Computed values

We ran r2SCAN-L on ZnRh₂Mo (space group Pmmm) and found that its mean density of states in a window of roughly ±0.2 eV centred on EF is 0.730 states/eV per atom and its mean carrier speed at the Fermi energy is 4.393 10⁵ m/s.